r²SCAN gives PtSiGe (space group Pmn21) a crystal density of 9.731 g/cm³, a mean nearest-neighbour (NN) spacing of 2.426 Å, an a of 2.888 Å, a b lattice parameter of 5.699 Å, a cell parameter along the c axis of 6.134 Å and a mean Ge–neighbor distance (4 nearest neighbors) of 2.539 Å.

r²SCAN gives V2InN (space group R-3m) a crystal density of 7.294 g/cm³, a mean nearest-neighbour (NN) spacing of 2.233 Å, an a of 3.009 Å, a cell parameter along the c axis of 20.10 Å and an average distance from the V site to its 3 nearest neighbors of 2.003 Å.

r²SCAN gives Zr2Ta2Au (space group I4/mmm) a crystal density of 12.54 g/cm³, a mean nearest-neighbour (NN) spacing of 2.914 Å, an a of 3.382 Å, a cell parameter along the c axis of 17.16 Å and an average distance from the Au site to its 8 nearest neighbors of 2.975 Å.

r²SCAN gives Hf3Zn2Ga (space group P-3m1) a crystal density of 11.44 g/cm³, a mean nearest-neighbour (NN) spacing of 2.809 Å, an a of 4.655 Å, a cell parameter along the c axis of 5.693 Å and an average first-shell bond length around the Hf site of 2.994 Å.

r²SCAN gives Al3BN3P (space group P3m1) a crystal density of 3.136 g/cm³, a mean nearest-neighbour (NN) spacing of 1.831 Å, an a of 3.131 Å, a cell parameter along the c axis of 10.28 Å and an average first-shell bond length around the Al site of 1.897 Å.

r²SCAN predicts that Ir4Ni (space group R-3m) has a crystal density of 20.25 g/cm³, a mean nearest-neighbour (NN) spacing of 2.621 Å, an a of 2.699 Å, a cell parameter along the c axis of 32.28 Å and an average distance from the Ni site to its 12 nearest neighbors of 2.634 Å.

r²SCAN predicts that Ta5Au (space group C2/m) has a crystal density of 17.08 g/cm³, a mean nearest-neighbour (NN) spacing of 2.838 Å, an a of 10.26 Å, a b lattice parameter of 3.471 Å, a cell parameter along the c axis of 6.350 Å and a conventional-cell β of 108.6 degrees.

r²SCAN gives CaYCuAl (space group F-43m) a crystal density of 3.943 g/cm³, a mean nearest-neighbour (NN) spacing of 3.108 Å, an a of 7.178 Å and an average distance from the Al site to its 8 nearest neighbors of 3.108 Å.

r²SCAN gives MoAl (space group P63/mmc) a crystal density of 6.624 g/cm³, a mean nearest-neighbour (NN) spacing of 2.756 Å, an a of 2.832 Å, a cell parameter along the c axis of 8.874 Å and an average distance from the Mo site to its 12 nearest neighbors of 2.794 Å.

rVV10 gives CTe (space group P213) a crystal density of 5.492 g/cm³, a mean nearest-neighbour (NN) spacing of 2.222 Å, an a of 5.527 Å and an average first-shell bond length around the Te site of 2.222 Å.

r²SCAN gives Hg4O2TeS (space group Cm) a crystal density of 9.191 g/cm³, a mean nearest-neighbour (NN) spacing of 2.312 Å, an a of 13.56 Å, a b lattice parameter of 3.887 Å, a cell parameter along the c axis of 6.878 Å and a mean S–neighbor distance (4 nearest neighbors) of 2.637 Å.

r²SCAN+D3(BJ) predicts that ScBr2Cl (space group P1) has a crystal density of 3.449 g/cm³, a mean nearest-neighbour (NN) spacing of 2.568 Å, an a of 6.521 Å, a b lattice parameter of 6.582 Å, a cell parameter along the c axis of 7.260 Å and a mean Br–neighbor distance (2 nearest neighbors) of 2.642 Å.

HSE06 predicts that KRbH2F4 (space group I422) has a crystal density of 2.800 g/cm³, a mean nearest-neighbour (NN) spacing of 1.567 Å, an a of 5.819 Å, a cell parameter along the c axis of 7.094 Å and an average distance from the Rb site to its 8 nearest neighbors of 2.869 Å.

PBEsol gives CPb3 (space group P3m1) a crystal density of 10.08 g/cm³, a mean nearest-neighbour (NN) spacing of 2.517 Å, an a of 3.622 Å, a cell parameter along the c axis of 27.56 Å and an average first-shell bond length around the Pb site of 2.799 Å.

HSE06 gives Mg4Hg2Te5S (space group P1) a crystal density of 5.001 g/cm³, a mean nearest-neighbour (NN) spacing of 2.669 Å, an a of 7.795 Å, a b lattice parameter of 7.800 Å, a cell parameter along the c axis of 7.813 Å and a mean Te–neighbor distance (4 nearest neighbors) of 2.804 Å.

HSE06 predicts that CsBiIn2Br6 (space group R3) has a crystal density of 4.010 g/cm³, a mean nearest-neighbour (NN) spacing of 3.026 Å, an a of 8.303 Å, a cell parameter along the c axis of 21.87 Å and an average distance from the Bi site to its 6 nearest neighbors of 2.884 Å.

r²SCAN gives TiAg2Zn (space group I4/mmm) a crystal density of 8.499 g/cm³, a mean nearest-neighbour (NN) spacing of 2.753 Å, an a of 4.497 Å, a cell parameter along the c axis of 6.357 Å and an average distance from the Ag site to its 12 nearest neighbors of 2.895 Å.

PBEsol predicts that ZnGa7 (space group Fm-3m) has a crystal density of 6.663 g/cm³, a mean nearest-neighbour (NN) spacing of 2.900 Å, an a of 8.202 Å and an average distance from the Zn site to its 12 nearest neighbors of 2.900 Å.

r²SCAN predicts that In2Al2N3Sb (space group C2) has a crystal density of 5.714 g/cm³, a mean nearest-neighbour (NN) spacing of 2.072 Å, an a of 10.52 Å, a b lattice parameter of 5.203 Å, a cell parameter along the c axis of 5.276 Å and a conventional-cell β of 115.7 degrees.

HSE06 predicts that KRb2Cu3As2 (space group R-3m) has a crystal density of 4.153 g/cm³, a mean nearest-neighbour (NN) spacing of 2.815 Å, an a of 6.068 Å, a cell parameter along the c axis of 20.71 Å and a mean As–neighbor distance (3 nearest neighbors) of 2.351 Å.

r²SCAN predicts that Mo3Ru (space group P4/mmm) has a crystal density of 10.63 g/cm³, a mean nearest-neighbour (NN) spacing of 2.690 Å, an a of 3.122 Å, a cell parameter along the c axis of 6.237 Å and an average first-shell bond length around the Mo site of 2.837 Å.

r²SCAN gives B2 HfNi (space group Pm-3m) a crystal density of 12.47 g/cm³, a mean nearest-neighbour (NN) spacing of 2.737 Å, an a of 3.161 Å and an average distance from the Hf site to its 8 nearest neighbors of 2.737 Å.

r²SCAN predicts that Li5BiF8 (space group C2/m) has a crystal density of 4.167 g/cm³, a mean nearest-neighbour (NN) spacing of 1.969 Å, an a of 10.31 Å, a b lattice parameter of 5.949 Å, a cell parameter along the c axis of 6.185 Å and a conventional-cell β of 123.7 degrees.

PBEsol gives La2NiPdMn2Ge4 (space group C222) a crystal density of 7.743 g/cm³, a mean nearest-neighbour (NN) spacing of 2.575 Å, an a of 5.940 Å, a b lattice parameter of 10.24 Å, a cell parameter along the c axis of 5.945 Å and a mean Pd–neighbor distance (4 nearest neighbors) of 2.529 Å.

r²SCAN gives WNi6Sn (space group P4/mmm) a crystal density of 11.21 g/cm³, a mean nearest-neighbour (NN) spacing of 2.522 Å, an a of 3.639 Å, a cell parameter along the c axis of 7.324 Å and an average distance from the W site to its 12 nearest neighbors of 2.528 Å.

r²SCAN predicts that Ir2CoNiGe8 (space group I4/mmm) has a crystal density of 9.325 g/cm³, a mean nearest-neighbour (NN) spacing of 2.459 Å, an a of 5.741 Å, a cell parameter along the c axis of 11.70 Å, a mean Co–neighbor distance (8 nearest neighbors) of 2.437 Å and a mean Ni–neighbor distance (8 nearest neighbors) of 2.471 Å.

r²SCAN gives Ba4Se2BrCl3 (space group Cm) a crystal density of 4.210 g/cm³, a mean nearest-neighbour (NN) spacing of 3.154 Å, an a of 18.60 Å, a b lattice parameter of 4.965 Å, a cell parameter along the c axis of 8.607 Å and a conventional-cell β of 117.6 degrees.

r²SCAN predicts that TaWNi (space group Ima2) has a crystal density of 15.95 g/cm³, a mean nearest-neighbour (NN) spacing of 2.509 Å, an a of 4.756 Å, a b lattice parameter of 6.091 Å, a cell parameter along the c axis of 6.088 Å and a mean W–neighbor distance (15 nearest neighbors) of 2.932 Å.

PBEsol predicts that Ag2HgSiSe4 (space group Pmn21) has a crystal density of 6.306 g/cm³, a mean nearest-neighbour (NN) spacing of 2.406 Å, an a of 8.083 Å, a b lattice parameter of 7.209 Å, a cell parameter along the c axis of 6.872 Å and a mean Se–neighbor distance (4 nearest neighbors) of 2.546 Å.

HSE06 predicts that Cs2CN2 (space group C2/m) has a crystal density of 4.119 g/cm³, a mean nearest-neighbour (NN) spacing of 2.003 Å, an a of 6.462 Å, a b lattice parameter of 6.372 Å, a cell parameter along the c axis of 6.314 Å and a conventional-cell β of 108.5 degrees.

r²SCAN gives SrRhGa3 (space group I4mm) a crystal density of 6.575 g/cm³, a mean nearest-neighbour (NN) spacing of 2.635 Å, an a of 4.366 Å, a cell parameter along the c axis of 10.59 Å and an average distance from the Rh site to its 5 nearest neighbors of 2.487 Å.

r²SCAN gives Ca2Ga4Se7S (space group Pm) a crystal density of 4.466 g/cm³, a mean nearest-neighbour (NN) spacing of 2.479 Å, an a of 6.118 Å, a b lattice parameter of 10.63 Å, a cell parameter along the c axis of 6.162 Å and a conventional-cell β of 118.9 degrees.